Calculated properties

According to BEEF-vdW, the (110) facet of Fe4 Ga1 Zn1 (C2/m) (7.0 Å slab) has a density of states N(E) averaged over approximately E_F ± 0.2 eV of 0.667 states/eV per atom, a spin polarisation of the electronic states near the Fermi level of -38.04 % and a largest local magnetic moment (spin contribution) of 2.422 μ_B.
At the PBEsol level, the (110) surface of Hf4TiZn5 (P4/mmm) (4.6 Å film) shows a surface energy γ of 2.00 J m⁻².
At the PBEsol+DMFT level, Co1 Ru1 (R-3m) shows a largest paramagnetic-state d-shell local moment at long times of 0.720 μ_B and a highest instantaneous on-site magnetic moment of the d electrons of 1.642 μ_B.
At the LDA level, Ag1 Hf1 Zn1 (P-6m2) shows a density of states N(E) averaged over approximately E_F ± 0.2 eV of 0.559 states/eV per atom and a mean Fermi speed of 4.955 10⁵ m/s.